Ca$_{3}$Bi$_{2}$Te$_{6}$ [R-3m] by the single-layer tool (HSE06, on r2SCAN+rVV10's structure) -> HSE06 energy gap of a single layer in vacuum 1.93 eV
double perovskite Ba$_{2}$YBiO$_{6}$ [Fm-3m] by r2SCAN+rVV10 -> density 7.03 g/cc, decomposition energy ΔE$_{d}$ (compound minus competing phases) 7 meV atom⁻¹, cohesive energy 5.56 eV per atom
NaInSe$_{2}$ [R-3m], (10-17) face by r2SCAN+rVV10 -> E$_{surf}$ 0.47 J/m^2
Ga7AlO12 [P-1] by r2SCANh -> magnetization M 0.00 μB per atom
413 MAX phase AlTi$_{4}$N$_{3}$, species: N2 by DFT (r2SCAN) -> reaction energy for N$_{2}$ evolution 7.04 eV per molecule, first-step weight loss due to N$_{2}$ release 2.2 %
Ca6Ag2Al [Immm] by DFT (r2SCAN) -> density 2.87 g/cc, decomposition energy ΔE$_{d}$ (compound minus competing phases) 24 meV atom⁻¹, cohesive energy 2.63 eV per atom, density of states at the Fermi level 0.68 per eV per atom
Cd4ZnTe5 [I-4m2], (101) surface by r2SCAN+rVV10 -> E$_{surf}$ 0.43 J/m^2
Zr3TiN4 [Pm-3m] by DFT (r2SCAN) (remark: the magnetic order is undecided) -> max. atomic moment 0.28 μ_B, μ_0M_s 0.00 T, magnitude of the spin polarization at the Fermi level 0.00 %, energy of the lowest non-ferromagnetic order relative to the ferromagnetic state -2.5 meV per magnetic atom
Co$_{7}$Pt$_{6}$ [R-3m] by DFT (r2SCAN) -> density 15.48 g/cc, decomposition energy ΔE$_{d}$ (compound minus competing phases) 40 meV atom⁻¹, cohesive energy 5.26 eV per atom, density of states at the Fermi level 0.74 per eV per atom
SrNiIr [Imma] by DFT (r2SCAN) -> magnetization M 0.11 μB per atom
Ti$_{8}$O$_{13}$ [R-3] by r2SCAN+U+rVV10 -> volume per atom 11.9 Å3/atom
Ca2BiO2(AsO4) [Cmc21] by hybrid DFT (HSE06) -> computed min. direct gap 4.58 eV, computed E$_{gap}$ with SO coupling 4.16 eV
α-Hf2O(PO4)2 [C2/m], (10-1) surface by the study of adsorption in HSE06 (starting from r2SCAN+rVV10's structures) -> DFT-HSE06 adsorption energy of atomic hydrogen 1.85 eV
TcFe$_{4}$ [Fmmm] by DFT (r2SCAN) -> B$_{0}$ 195 GPa
Ca5Sb2Te2 [Cmce], Te vacancy by r2SCAN+rVV10, against HSE06's band edges -> donor energy level below the bottom of the conduction band 0.85 eV, ionization energy of the deepest defect level, measured from the nearer band edge 0.40 eV
fergusonite lutetium orthoniobate [C2/c], niobium-site silicon by the study of a defect in DD-RSH-CAM (with r2SCAN's lattice and size correction) -> E$_{C}$ − E$_{D}$ (DD-RSH-CAM) 4.37 eV, defect acceptor level above the VBM (DD-RSH-CAM) 2.09 eV, DD-RSH-CAM energy separation between the deepest defect level and the nearer of the VBM and CBM 2.09 eV